Compound  Space group  System  Functional  Result  lab value
strontium gallate  P21, No. 4  -  HSE06 hybrid DFT  calculated energy gap 4.81 eV  SrGa2O4 (phase not stated): optical gap = 4.7 eV (optical absorption)
Rb2ZnAlAs2Br  I-4m2  temperature: 300, mass of: Al, mass: 69.7  Boltzmann equation in r2SCAN, with Al's mass set to 69.7  wave-like tunneling fraction of the lattice thermal conductivity at room temperature from the Boltzmann transport equation in r2SCAN with the mass of one element altered 8.27 %; relative weight of four-phonon processes in the scattering of heat-conducting phonons at room temperature after changing the mass of one atomic species (r2SCAN Boltzmann transport) 24.1 %; mean free path above which phonons carry half of the heat at room temperature (Boltzmann transport equation, r²SCAN, altered mass for one element) 6.3 nm; lattice thermal conductivity along the a axis at room temperature from the Boltzmann transport equation in r2SCAN with the atomic mass of one element changed 1.84 W/(m K); phonon thermal conductivity along the b axis at room temperature from r²SCAN Boltzmann transport calculations with the mass of one atomic species modified 1.84 W/(m K); r²SCAN Boltzmann transport lattice thermal conductivity κ_lat along c at room temperature with an artificial mass for one element 0.54 W/(m K)  -
CoCu2Ga2  I4/mmm  (105) surface  r2SCAN meta-GGA  γ_surf 1.36 J m-2  -
Bi8Zr3Ti5O28 (bismuth zirconium titanium oxide)  P1, No. 1  -  HSE06 hybrid DFT  atomic volume 13.7 Å³ per atom  -
PdPo7O16  C2, No. 5  -  r2SCAN meta-GGA  bulk modulus B 67 GPa  -
Ag2CdGeS4  Pna21, No. 33  -  r2SCAN meta-GGA  ρ 4.76 g cm⁻³; decomposition energy ΔE_d (compound minus competing phases) -14 meV atom⁻¹; energy of cohesion 3.26 eV atom⁻¹  density = 4.827 g/cm³ (orthorhombic, Pna2_1, X-ray density)
Na5SrNbP4 (sodium strontium niobium phosphide)  Cmc21, No. 36  temperature: 900, bands: hse06, carriers: holes, doping: 19  strained cells' stresses (r2SCAN)  longitudinal elastic modulus (AMSET input) 55 GPa  -
germanium tetrafluoride  I4/mmm, No. 139  -  HSE06 hybrid DFT  calculated lowest direct bandgap 6.38 eV; calculated band gap with SOC 6.12 eV  -